Computed values

In2ZrSe3 (space group P2_1/m, No. 11), nanosheet, 1 ML by HSE06 -> calculated electronic band gap 0.6 eV
HfZr2 (space group Cmcm, No. 63) by GAM -> calculated electronic band gap 0.0 eV; vs measured: HfZr2 (phase not stated): band gap = 0 eV (a metal, no gap)
Ca4PdIn (space group C2/c, No. 15), (010) surface, slab thickness = 13.8 Å by PBEsol -> electronic density of states near the Fermi level (within about 0.2 eV) 0.725 states/eV per atom
cinnabar-type cadmium(II) telluride, cadmium-site calcium, sublattice concentration 1/12 by HSE06 -> energy of substitution -2.1 eV